Calculated properties

Task: estimate the r2SCAN+rVV10 result for a shorted SrRuO₃(001)/BaTiO₃(001)/SrRuO₃(001) MFM stack (tetragonal P4mm ferroelectric, RuO₂ electrode termination) (21 cation planes thick, ending in BaO, cubic perovskite SrRuO3 strained to fit the film, abrupt single-domain model, at the interface that the polarization points away from) (remark: not checked against measurements).
Answer: 2D density of Ba(film)···Ru(electrode) close contacts 25.4 per nm², min. contact length (film Ba to electrode Ru) 3.45 angstrom, average Ba(film)–Ru(electrode) contact distance 3.45 angstrom, 2D density of Ba(film)···Sr(electrode) close contacts 6.4 per nm², min. contact length (film Ba to electrode Sr) 3.97 angstrom and average Ba(film)–Sr(electrode) contact distance 3.97 angstrom

Q: What does r2SCAN+rVV10 give for a shorted SrRuO₃(001)/PbTiO₃(001)/SrRuO₃(001) MFM stack (tetragonal P4mm ferroelectric, RuO₂ electrode termination) (17 cation planes thick, ending in PbO, cubic perovskite SrRuO3 strained to fit the film, abrupt single-domain model, with Ba in place of all the outermost cations at its top interface, polarized away from the top interface, at the interface that the polarization points away from) (remark: not checked against measurements)?
A: The 2D density of Ba(film)···Ru(electrode) close contacts is 26.6 per nm², the min. contact length (film Ba to electrode Ru) is 3.50 angstrom, the average Ba(film)–Ru(electrode) contact distance is 3.50 angstrom, the 2D density of Ba(film)···Sr(electrode) close contacts is 6.6 per nm², the min. contact length (film Ba to electrode Sr) is 4.20 angstrom and the average Ba(film)–Sr(electrode) contact distance is 4.20 angstrom.